Computed values

When a 2D sheet of W2S3Se (+2% uniaxial strain along a shortest lattice vector) is calculated with GFN1-xTB (tight binding), the energy relative to the unstrained cell is 3.932 meV/atom and the uniaxial stress, positive in tension is 2.042 N/m.
We ran PBE on Au4N3Br2Cl in C2 (+3% uniaxial strain along [100], other dimensions held) and found that its energy relative to the unstrained cell is 3.528 meV/atom and its uniaxial stress, positive in tension is 1.801 GPa.
When 2H-CuGaO2 in P63/mmc (+1.6% biaxial strain in the (0001) plane) is calculated with AM05, the energy relative to the unstrained cell is 4.694 meV/atom and the mean in-plane stress, positive in tension is 4.046 GPa.
We ran PET-OMAD-S (machine-learned potential) on Ti2GaAl in Pmmm (+2% biaxial strain in the (001) plane, other dimensions held) and found that its energy relative to the unstrained cell is 9.783 meV/atom and its mean in-plane stress, positive in tension is 4.861 GPa.
When tetragonal Ba2ZrTiO6 in P4/mmm (+1.2% biaxial strain in the (001) plane) is calculated with PBEsol, the energy relative to the unstrained cell is 4.061 meV/atom and the mean in-plane stress, positive in tension is 4.060 GPa.
We ran PET-OMat-S (machine-learned potential) on tetragonal Mn6SnGeC2 in P4/mmm (-4.5% biaxial strain in the (001) plane) and found that its energy relative to the unstrained cell is 62.02 meV/atom and its mean in-plane stress, positive in tension is -22.32 GPa.
When rhombohedral GeSb2SeTe3 in R3m (-1.5% uniaxial strain along [11-20]) is calculated with optB88-vdW, the energy relative to the unstrained cell is 1.153 meV/atom and the uniaxial stress, positive in tension is -0.785 GPa.
When orthorhombic SnGeO4 in Cmmm (+0.75% shear strain between [100] and [001]) is calculated with PBE, the energy relative to the unstrained cell is 0.250 meV/atom and the shear stress is 0.929 GPa.
When monoclinic Mg6ZnO7 in C2/m (-0.5% biaxial strain in the (100) plane) is calculated with rigid-ion Morse (force field), the energy relative to the unstrained cell is 0.510 meV/atom and the mean in-plane stress, positive in tension is -1.759 GPa.
When monoclinic Ge2BiSbTe5 in Cm (-2.25% biaxial strain in the (001) plane) is calculated with PBEsol, the energy relative to the unstrained cell is 10.68 meV/atom and the mean in-plane stress, positive in tension is -2.524 GPa.
When monoclinic Li2TaNbO6 in C2 (-1.5% biaxial strain in the (001) plane) is calculated with r2SCAN, the energy relative to the unstrained cell is 4.883 meV/atom and the mean in-plane stress, positive in tension is -4.490 GPa.
We ran PBEsol on tetragonal NaAlTe2 in I4/mcm (-1% biaxial strain in the (001) plane) and found that its energy relative to the unstrained cell is 1.250 meV/atom and its mean in-plane stress, positive in tension is -0.576 GPa.